compound, symmetry, method, result
intermetallic Ta2Al3Sn, Fmmm, r2SCAN+SOC, average DOS within approximately ±0.2 eV of the Fermi level 0.278 states/eV per atom
RbPN2, Fd-3m, PET-MAD-S 1.6 (machine-learned potential), longitudinal wave speed c_L in a polycrystal 8.733 km s⁻¹; aggregate shear-wave velocity V_S 5.213 km s⁻¹; θ_D^el 728.9 K